With ωB97X-D3(BJ), we obtain for the gas-phase protolysis Co(tmeda)Cl2 + HN(CH3)2 → Co(N(CH3)2)(tmeda)Cl + HCl (tmeda: tetramethylethylenediamine) a length of the newly formed Co–N bond in the first product of 1.86 Å, a Mayer bond order (MBO) of the newly formed Co–N bond in the first product of 0.87, a Hirshfeld partial charge on the Co atom of the first product of 0.25 e, a r(H–Cl) for the bond formed in the second product of 1.28 Å and a Mayer bond order between the newly bonded H and Cl atoms in the second product of 0.99.